w-AlN, O_N–Ti_Al complex, charge 0, spin 1, about Cs symmetry, nucleus: Al with 4 N at 1.85 to 1.92 Å, 2.98 Å from the atom with the most spin, mean of 2 alike
functional: DD-PBE0 on HSE06 geometries
remark: the isotropic part lacks core polarization
isotropic ²⁷Al hyperfine coupling a: 6.78 MHz
axial ²⁷Al hyperfine coupling b (A∥ = a + 2b): 0.44 MHz